formula, symmetry, theory, ΔE (vs. P3221 phase) [meV atom⁻¹]
α-quartz GeO2, P3121, GGA-PBE, 0.00